Computed values

Calculations on an O vacancy in amorphous InGaZnO4 of low density (5.24 g/cm³) (mean over samples) with HSE06 + transition-state theory with r²SCAN prefactors (remark: a learned potential made the glass; not checked against measurements) yield a log10 of the effective defect diffusivity in cm²/s at 100 °C, Fermi level at the conduction band minimum, including trapping at charge 0 of -25.4, a log10 of the effective defect diffusivity in cm²/s at 200 °C, Fermi level at the conduction band minimum, including trapping at charge 0 of -20.1, a log10 of the effective defect diffusivity in cm²/s at 300 °C, Fermi level at the conduction band minimum, including trapping at charge 0 of -16.7 and a log10 of the effective defect diffusivity in cm²/s at 400 °C, Fermi level at the conduction band minimum, including trapping at charge 0 of -14.3.
With r²SCAN-D4//PBE0-D3(BJ), we obtain for the gas-phase reaction Te(iBu)2 → TeH(iBu) + Me2C=CH2 (remark: not checked against measurements) a ΔH_298K for the reaction of 77.6 kJ mol⁻¹.
Calculations on polar orthorhombic (Pca21) HfO₂ with Mg on 6.25% of the cation sites and compensating vacancies on 3.12% of the O sites ((111) film, +2% biaxial strain, Hf₃₀Mg₂O₆₂ SQS cell, single domain, axis 1 = long axis, axis 3 ∥ P (fluorite reference)) with r²SCAN+rVV10 yield a clamped-ion piezoelectric stress constant e33 of 0.49 C m⁻², an internal-strain contribution to the piezoelectric constant e33 of -1.26 C m⁻² and a frozen-ion elastic constant C33 of 435 GPa.
With DFT (LDA), we obtain for monoclinic P21/c HfO₂ with 6.25% cation-site Al doping and 1.56% of O sites vacant for charge compensation (-1% biaxial strain relative to the polar phase's (111) plane, lowest-energy orientation for this phase, one Hf₃₀Al₂O₆₃ SQS cell) (remark: not checked against measurements; the monoclinic phase is strongly distorted) a ΔE relative to the polar Pca2_1 film of 10.6 meV per formula unit.
With LAK on r²SCAN geometries, we obtain for a Zn atom (neighbours O at 1.85, 1.87 and 2.05 Å; H at 1.81 Å; nearest metal Zn at 2.91 Å; 1.81 Å from the defect) at interstitial H (charge 0; as H on metal; nearest metals Zn at 1.8 Å, Zn at 1.8 Å, Zn at 2.0 Å, Zn at 2.6 Å and Ga at 2.8 Å) in Ga-Zn-O in the amorphous phase (Ga:Zn at. ratio 1:2) (remark: a learned potential made the glass; the structure isn't a minimum in HSE06; this form is never the stable one in HSE06) a local s spin magnetization inside the PAW sphere of -0.007 electrons, a p-orbital spin population in the atom's PAW sphere of 0.012 electrons and a l = 2 spin population in the atom's PAW augmentation sphere of 0.042 electrons.
With r²SCAN+rVV10//rev-vdW-DF2, we obtain for the reaction PO* → O* + P* on Ir(211) (remark: not checked against measurements) a reaction energy at infinite separation of the adsorbed species of -0.39 eV.
Calculations on the gas-phase reaction BF3(OMe2) → BF3 + Me2O with a collision-limit estimate on PBE0-D3(BJ) (remark: not checked against measurements) yield a log10 k_∞ (s⁻¹), upper bound, 200 °C of 12.1 and a log10 k_∞ (s⁻¹), upper bound, 300 °C of 13.0.
Calculations on the gas-phase protolysis MoO2F2 + CH3OH → MoO2(CH3O)F + HF with PBE0-D3(BJ)//ωB97X-D3(BJ) (remark: the same calculation in ωB97M-V missed its lab check on activation energies) yield an enthalpy of the singlet transition state relative to the separated reactants at 298 K of 4.7 kJ mol⁻¹.